Calculated properties

non-crystalline InGaZnO4 formed by cooling at 3 kelvin per picosecond, O atom (bonded to 1 Ga and 2 Zn; 2.81 Å from the defect) at interstitial H (charge +1; as a hydroxyl; nearest metals In at 2.3 Å, Zn at 2.4 Å, Zn at 2.4 Å, Ga at 2.7 Å and In at 2.8 Å); r2SCAN meta-GGA (remark: not checked against measurements; a learned potential made the glass; includes a lasting rearrangement of the glass; without the cell's charged background, about 0.2 eV higher per unit of positive charge; with the core hole its sign may differ); initial-state O 1s binding-energy shift (relative to its element's mean in the defect-free film) -0.31 eV; initial-state O 1s binding-energy shift (relative to the same atom without the defect) -0.04 eV